Calculated properties

| crystal | space group | case | method | remark | net spin moment [Bohr magnetons per atom] | measured |
|---|---|---|---|---|---|---|
| Nb3Co4Zn | R-3m, no. 166 | - | GGA-PBEsol | - | 0.22 | - |
| Gd2BiO2 | I4/mmm | +0.5% uniaxial strain along [001] | HSE | - | 2.80 | - |
| PrCo2B2 | I4/mmm | - | PBEsol+U | - | 0.42 | saturation moment per atom = 0.6 μB |
| Sr2Fe3O5 | Cmmm | - | BEEF-vdW | - | 1.02 | - |
| Heusler Co2MnGa | Fm-3m, no. 225 | biaxial ε∥ = -1%, (111) plane | HSE | - | 1.85 | unstrained Co2MnGa (Fm-3m): saturation moment per atom = 1.02 μB |
| TaMnS4 | P2/m | - | HSE | - | 0.66 | - |
| CaFe2Si2 | I4/mmm, no. 139 | - | TPSS | - | 0.63 | - |
| La2Co2O3S2 | I4/mmm, no. 139 | - | r2SCAN+rVV10 | not the ground state | 0.67 | - |
| FePt2Ni | P4/mmm | +0.5% biaxial strain in the (001) plane | HSE | - | 1.42 | - |
| LaCo5Al2 | I4/mmm, no. 139 | - | SCAN | - | 0.60 | - |
| ScZrCoZn | P4mm, no. 99 | +3% [001]/[100] shear strain | WC | - | 0.14 | - |
| SrCrF6 | R-3, no. 148 | - | r2SCAN+rVV10 | - | 0.25 | - |